Computed values

1. Ba3V2O7 (space group I4/mmm): constrained RPA (on r²SCAN's bands without spin) JH (cRPA, frontier d bands) 0.41 eV, ion-to-ion electron-transfer cost over the orbitals' spread due to hopping 1.25, cRPA U/W ratio of the frontier d bands 1.51, constrained-RPA on-site interaction U for the frontier d manifold 3.4 eV
2. SrCaV2O6 (space group Pmc21): constrained RPA (on r²SCAN's bands without spin) JH (cRPA, frontier d bands) 0.41 eV, ion-to-ion electron-transfer cost over the orbitals' spread due to hopping 0.98, cRPA U/W ratio of the frontier d bands 1.43, constrained-RPA on-site interaction U for the frontier d manifold 3.3 eV